Computed values

| Crystal | System | Functional | Remark | Isotropic ⁷⁵As hyperfine coupling a [MHz] | Axial ⁷⁵As hyperfine coupling b (A∥ = a + 2b) [MHz] |
|---|---|---|---|---|---|
| cubic gallium(III) arsenide | Ga-vacancy pair (GaAs–VAs), charge +2, spin 1/2, about Cs symmetry, nucleus: As with 4 Ga at 2.43 to 2.46 Å, 4.02 Å from the atom with the most spin, mean of 2 alike | PBEsol on HSE06 geometries | probably depends on the cell's size; the isotropic part lacks core polarization; in a test radical the isotropic part was over 25% off the all-electron value | 6.45 | 9.24 |